First-principles data

An O atom (bonded to 1 In, 1 Ga and 2 Zn; 2.67 Å from the defect) at an O vacancy (charge +2; the missing O was bonded to 2 In, 1 Ga and 1 Zn; nearest metals In at 1.9 Å, Ga at 2.0 Å, In at 2.6 Å, In at 2.9 Å and Zn at 3.2 Å) in a-InGaZnO (In:Ga:Zn = 3:1:2) was studied in HSE06 on r2SCAN geometries (remark: such values missed their lab check; a learned potential made the glass; includes a lasting rearrangement of the glass), where its C_Q(¹⁷O) equals -2.72 MHz.
An O atom (bonded to 3 Ga; 3.70 Å from the defect) at interstitial H (charge +1; as a hydroxyl; nearest metals Ga at 2.4 Å, Zn at 2.5 Å, Ga at 3.0 Å, Ga at 3.1 Å and Ga at 3.2 Å) in amorphous oxide of Ga and Zn in the atomic ratio 5:1 was studied in HSE06 on r2SCAN geometries (remark: such values missed their lab check; a learned potential made the glass), where its C_Q(¹⁷O) equals 6.57 MHz.
Within r2SCAN with semicore states, an O atom (bonded to 2 In, 1 Ga and 1 Zn at 1.86 to 2.27 Å) in a-InGaZnO (In:Ga:Zn = 3:2:1) (defect-free, quenched sample 8) (remark: such values missed their lab check; a learned potential made the glass; the sign means little, as η is near 1) is found to have a C_Q(¹⁷O) of 2.12 MHz.
An O atom (neighbours Zn at 1.99 Å (which has 4 O), Zn at 2.03 Å (4 O), In at 2.11 Å (5 O), In at 2.12 Å (5 O); 2.42 Å from the defect) at interstitial H (charge -1; as H on metal; nearest metals Zn at 1.8 Å, In at 2.0 Å, Zn at 2.6 Å, Ga at 2.8 Å and Ga at 2.9 Å) in a-InGaZnO (In:Ga:Zn = 1:3:2) was studied in LAK on r2SCAN geometries (remark: such values missed their lab check; a learned potential made the glass; usually not the lowest form at this charge), where its C_Q(¹⁷O) equals -1.36 MHz and its electric field gradient asymmetry parameter equals 0.84.
An O atom (bonded to 4 Zn; to 5 Zn without the defect; 2.60 Å from the defect) at an O vacancy holding one H (charge +1; as H on metal; the missing O was bonded to 1 Ga and 2 Zn; nearest metals Zn at 1.7 Å, Zn at 1.9 Å, Ga at 2.4 Å, Zn at 2.8 Å and Zn at 2.8 Å) in amorphous oxide of Ga and Zn in the atomic ratio 1:5 was studied in HSE06 on r2SCAN geometries (remark: such values missed their lab check; a learned potential made the glass), where its C_Q(¹⁷O) equals -2.21 MHz.
An O atom (bonded to 4 In at 2.12 to 2.27 Å) in non-crystalline In2O3 (defect-free, quenched sample 5) was studied in LAK on r2SCAN geometries (remark: such values missed their lab check; a learned potential made the glass), where its C_Q(¹⁷O) equals -1.33 MHz.
Within HSE06 on r2SCAN geometries, an O atom (bonded to 4 In; 3.97 Å from the defect) at interstitial H (charge +1; as a hydroxyl; nearest metals In at 2.8 Å, In at 2.9 Å, In at 2.9 Å, In at 3.0 Å and In at 3.0 Å) in amorphous In-Ga-Zn oxide (In:Ga:Zn = 10:1:1) (remark: such values missed their lab check; a learned potential made the glass; includes a lasting rearrangement of the glass; the sign means little, as η is near 1) is found to have a C_Q(¹⁷O) of 1.98 MHz.
An O atom (bonded to 1 In and 2 Zn; 3.43 Å from the defect) at interstitial H (charge -1; as a hydroxyl; nearest metals Zn at 2.5 Å, Zn at 2.7 Å, In at 2.7 Å, In at 3.0 Å and In at 3.0 Å) in amorphous oxide of In and Zn in the atomic ratio 2:1 was studied in r2SCAN meta-GGA (remark: such values missed their lab check; a learned potential made the glass; the structure isn't a minimum in HSE06; it may ionize in a larger cell; metals trap two of the electrons, and in HSE06 such forms are almost never as stable as charge +1; includes a lasting rearrangement of the glass), where its C_Q(¹⁷O) equals -1.85 MHz and its electric field gradient asymmetry parameter equals 0.24.
An O atom (bonded to 2 Ga and 1 Zn; 3.14 Å from the defect) at an O vacancy holding one H (charge +1; as H on metal; the missing O was bonded to 2 Ga and 1 Zn; nearest metals Ga at 1.6 Å, Zn at 2.4 Å, Ga at 2.4 Å, Ga at 3.1 Å and Ga at 3.1 Å) in amorphous oxide of Ga and Zn in the atomic ratio 2:1 was studied in HSE06 on r2SCAN geometries (remark: such values missed their lab check; a learned potential made the glass), where its C_Q(¹⁷O) equals 4.99 MHz.
An O atom (bonded to 2 In and 1 Ga; 2.78 Å from the defect) at an O vacancy holding one H (charge -1; as H on metal; the missing O was bonded to 1 In and 2 Ga; nearest metals Ga at 1.8 Å, Ga at 2.0 Å, In at 2.4 Å, Ga at 2.8 Å and In at 3.1 Å) in amorphous oxide of In and Ga in the atomic ratio 2:1 was studied in r2SCAN meta-GGA (remark: such values missed their lab check; a learned potential made the glass; it may ionize in a larger cell; metals trap two of the electrons, and in HSE06 such forms are almost never as stable as charge +1), where its C_Q(¹⁷O) equals 5.42 MHz and its electric field gradient asymmetry parameter equals 0.71.
Within LAK on r2SCAN geometries, an O atom (bonded to 3 In and 1 Zn; 3.46 Å from the defect) at interstitial H (charge -1; as a hydroxyl; nearest metals In at 2.6 Å, In at 2.8 Å, In at 2.8 Å, In at 2.8 Å and In at 2.8 Å) in amorphous In-Zn oxide (In:Zn = 5:1) (remark: such values missed their lab check; a learned potential made the glass; it may ionize in a larger cell; metals trap two of the electrons, and in HSE06 such forms are almost never as stable as charge +1; includes a lasting rearrangement of the glass) is found to have a C_Q(¹⁷O) of 3.30 MHz.
Within r2SCAN with semicore states, an O atom (bonded to 4 Zn at 1.94 to 2.10 Å) in amorphous oxide of Ga and Zn in the atomic ratio 1:2 (defect-free, quenched sample 3) (remark: such values missed their lab check; a learned potential made the glass) is found to have a C_Q(¹⁷O) of -2.01 MHz.
Within LAK on r2SCAN geometries, an O atom (bonded to 1 In, 1 Ga and 2 Zn; 3.59 Å from the defect) at an O vacancy (charge 0; the missing O was bonded to 1 In and 2 Ga; nearest metals Ga at 1.1 Å, Ga at 1.7 Å, In at 2.6 Å, In at 3.0 Å and Zn at 3.3 Å) in a-InGaZnO (In:Ga:Zn = 2:1:1) (remark: such values missed their lab check; a learned potential made the glass) is found to have a C_Q(¹⁷O) of 3.50 MHz.
An O atom (bonded to 1 In and 3 Zn; 3.00 Å from the defect) at interstitial H (charge -1; as H on metal; nearest metals Zn at 1.6 Å, Zn at 1.7 Å, Zn at 2.8 Å, Zn at 3.1 Å and Zn at 3.2 Å) in amorphous oxide of In and Zn in the atomic ratio 1:3 was studied in HSE06 on r2SCAN geometries (remark: such values missed their lab check; a learned potential made the glass; usually not the lowest form at this charge; includes a lasting rearrangement of the glass), where its C_Q(¹⁷O) equals 1.29 MHz.
Within r2SCAN meta-GGA, an O atom (bonded to 3 Ga; 2.86 Å from the defect) at an O vacancy holding two H (charge 0; as two H on metals; the missing O was bonded to 3 Ga; nearest metals Ga at 1.8 Å, Ga at 1.9 Å, Ga at 2.0 Å, Ga at 2.8 Å and Ga at 3.2 Å) in amorphous Ga2O3 (remark: such values missed their lab check; a learned potential made the glass) is found to have a C_Q(¹⁷O) of 6.67 MHz and an electric field gradient asymmetry parameter of 0.36.
Within r2SCAN meta-GGA, an O atom (bonded to 3 Ga; 2.82 Å from the defect) at an O vacancy holding two H (charge +2; as one H on metal and a hydroxyl; the missing O was bonded to 3 Ga; nearest metals Ga at 1.8 Å, Ga at 2.1 Å, Ga at 2.1 Å, Ga at 3.1 Å and Ga at 3.6 Å) in amorphous oxide of In and Ga in the atomic ratio 1:5 (remark: such values missed their lab check; a learned potential made the glass) is found to have a C_Q(¹⁷O) of 5.67 MHz and an electric field gradient asymmetry parameter of 0.25.